Calculated properties

When Re on Sn's site in rutile SnO2 (P42/mnm) (charge +2, spin 1/2, about D2h symmetry, nucleus: Re with 6 O at 1.89 to 1.94 Å, part of the defect and with the most spin) is calculated with r2SCAN on HSE06 geometries (remark: transition-metal guests' couplings missed their lab check; the orbital term is left out, and may be large), the anisotropic ¹⁸⁷Re hyperfine constant b (A∥ = a + 2b) is -211 MHz.
We ran PBEsol on HSE06 geometries on Re(Ga) in hexagonal GaN (charge +2, spin 1, about C3v symmetry, nucleus: Re with 4 N at 1.91 to 1.94 Å, part of the defect and with the most spin) (remark: transition-metal guests' couplings missed their lab check; the orbital term is left out, and may be large) and found that its anisotropic ¹⁸⁷Re hyperfine constant b (A∥ = a + 2b) is 22.4 MHz.